ScNiSi₂ (Cmcm) by r2SCAN => shear modulus G 64 GPa, Young's modulus 168 GPa
Zn(SCN)₂ (I-4) by HSE06 => calculated minimum vertical gap between the valence and conduction bands 5.47 eV
C₂N₂Se₂ (P2₁2₁2) by r²SCAN+D4 => net magnetic moment μ 0.00 μ_B/atom
La₂RhIr₃Si₄ (Ibam) by r2SCAN => enthalpy of formation -1.13 eV per atom